Computed values

Task: estimate the r²SCAN result for Ag at a Σ = 13 (431)[-111] symmetric tilt GB in body-centred cubic Mo (substitutional at a Mo site 2.3 Å from the GB plane, one solute per 1.01 nm²) (remark: this method missed its lab check).
Answer: segregation energy relative to a substitutional site in bulk Mo (negative = favorable segregation) -0.39 eV